dissociation of adsorbed CH3O into CH3* and O* on Si-terminated t-MoSi2(112) (tetragonal) by optB88-vdW//rev-vdW-DF2 (remark: not checked against measurements) => reaction energy at infinite separation of the adsorbed species -0.99 eV
gaseous WCl4, name: tungsten tetrachloride by B2GP-PLYP-D3(BJ)//ωB97X-D3(BJ) (remark: the singlet is spin-contaminated, so the true gap is probably about twice this) => triplet-to-singlet electronic energy change 0.33 eV
yttrium-doped ZrO2 in the polar Pca2_1 phase, Y on 6.25% of cation sites with compensating V_O on 1.56% of O sites, biaxially strained (0%) (001) film, single Zr30Y2O63 SQS, coherent polarization reversal by exchange of the polar and nonpolar spacer layers by r2SCAN+rVV10 (remark: this method missed its lab check; real films switch at far lower fields) => intrinsic coercive field from max. dE/dP along the path, forward switching 7.4 MV/cm, E_c (intrinsic, max. path slope, backward) 5.4 MV/cm
the gas-phase dissociative ionization e⁻ + WF2Cl2 → WF2Cl⁺ + Cl + 2 e⁻ by r2SCAN-D4//ωB97X-D3(BJ) (remark: not checked against measurements; a ground state's spin is unsure) => thermochemical reaction threshold ΔE(0 K) 12.12 eV
alpha-Al2O3 (R-3c), vacancy of O next to interstitial H, charge -1, atom: O with 3 Al at 1.79 to 1.89 Å, 3.9 Å from the defect by r2SCAN ΔSCF (remark: such values missed their lab check) => O 1s core-level binding energy shift from the defect-free crystal -1.10 eV, O 1s initial-state CLS vs. defect-free bulk -1.11 eV, final-state contribution to the O 1s core-level shift relative to the perfect crystal 0.01 eV
Si in place of one Rh atom 0.8 Å below the Si-terminated MnP-type RhSi(011) surface, axis convention b < a < c by r2SCAN+rVV10 on rescaled rev-vdW-DF2 geometries (remark: the same calculation in rev-vdW-DF2 missed its lab check on pure metals; metastable, as a structure with a displaced host atom lies lower) => E_f(Si_Rh) with respect to solid Si and Rh 2.04 eV
gas-phase protolysis WH2Cp2 + CH3OH → WH2(CH3O)Cp + CpH by ωB97X-D3(BJ) => reacting W-C bond length in reactant 1 2.22 angstrom, Mayer bond order of the reacting W-C bond in the first reactant 2.46, Hirshfeld partial charge on the W atom of the first reactant 0.17 e, separation between the H and O atoms of the second reactant's reacting bond 0.96 angstrom, Mayer's bond order for the reacting hydrogen-oxygen bond in the second-listed reactant 0.98
free-standing β-Ga2O3 (-201) slab (C2/m phase) with 6 cation layers, indexed on a 12.2 × 3.0 × 5.8 Å cell, 2×1 cell, with 2 × (O replaced by NH) on each face per 45 Å² cell by r2SCAN on r2SCAN+rVV10 geometries (remark: not checked against measurements; sensitive to the arrangement of H) => absolute electrostatic potential energy difference between the vacuum regions on either side of the slab 0.01 eV
TiSi2 (Fddd), point defect Ga_{i} by r²SCAN (remark: not checked against measurements; it pushes an atom of Si off its site) => dissolution energy of Ga, referenced to bulk Ga 2.71 eV
gas-phase reaction e + Si3Cl8 → SiCl3SiClSiCl3 + Cl⁺ + 2e, parent molecule: octachlorotrisilane by ωB97M-V//ωB97X-D3(BJ) (remark: not checked against measurements) => thermochemical reaction threshold ΔE(0 K) 17.51 eV
amorphous In-Ga-Zn oxide (In:Ga:Zn = 1:3:2), Ga atom (bonded to 5 O; 2.65 Å from the defect) at interstitial H (charge -1; as a hydroxyl; nearest metals Zn at 2.2 Å, Ga at 2.5 Å, Ga at 2.7 Å, In at 2.8 Å and Ga at 3.0 Å) by r²SCAN (remark: such values missed their lab check; a learned potential made the glass; it may ionize in a larger cell; metals trap two of the electrons, and in HSE06 such forms are almost never as stable as charge +1; includes a lasting rearrangement of the glass) => C_Q(⁷¹Ga) 22.7 MHz, EFG asymmetry parameter η 0.62
diamond-cubic Ge, point defect Ta_{i} by r²SCAN => tantalum Bader net charge at a total defect charge of +1 0.97 e, tantalum Bader net charge at a total defect charge of 0 0.93 e
dissociation of adsorbed SiH3I into adsorbed SiH3 and I on the Si/Ti-terminated Ti5Si3(0001) surface by rev-vdW-DF2 (remark: not checked against measurements; the program warned about an electronic state; an adsorbate has partly split) => reaction energy at infinite separation of the adsorbed species -1.52 eV
amorphous InGaZnO4 of low density (5.24 g/cm³), Zn atom (bonded to 4 O; 3.16 Å from the defect) at an O vacancy holding one H (charge -1; as H on metal; the missing O was bonded to 1 In, 1 Ga and 1 Zn; nearest metals In at 1.5 Å, Ga at 1.7 Å, Zn at 1.9 Å, Zn at 3.4 Å and Zn at 3.4 Å) by r²SCAN (remark: such values missed their lab check; a learned potential made the glass; metals trap two of the electrons, and in HSE06 such forms are almost never as stable as charge +1) => ⁶⁷Zn quadrupolar coupling constant C_Q -16.7 MHz, EFG asymmetry parameter η 0.66
AlCl3 adsorbed on fluorinated hexagonal La2O3(0001), with 15.0 F per nm², non-dissociative adsorption, θ = 0.83 nm⁻² by HSE06-D3//r2SCAN+rVV10 (remark: not checked against measurements; one of several forms of this termination; the surface is metastable, as it has a lower form; a bond of the surface opens) => binding energy relative to ½ Al2Cl6 (negative = more stable than ½ Al2Cl6) -1.95 eV
the aqueous cleavage of the Ge-O bond of GeCl3-OGeH3 (a cluster model of GeO2) by water, 3 further explicit waters, in pure water, associative path by ωB97M-V/SMD//B3LYP-D4 (remark: this method missed its lab check; the change with temperature is unreliable; the vibrations don't confirm a saddle) => Gibbs energy of activation at 80 °C taken as the largest increase from the reactants or any preceding minimum 49.1 kJ mol⁻¹, base-10 logarithm of the per-bond Eyring rate (s⁻¹) in neat water at 80 °C 5.6, Gibbs energy of activation at 160 °C taken as the largest increase from the reactants or any preceding minimum 63.3 kJ mol⁻¹, base-10 logarithm of the per-bond Eyring rate (s⁻¹) in neat water at 160 °C 5.3